Formula  System  Theory  Hirshfeld spin population on the Br atom
gaseous LaCp2Br⁻  doublet, anion of: bromobis(cyclopentadienyl)lanthanum  ωB97X-D3(BJ)  0.01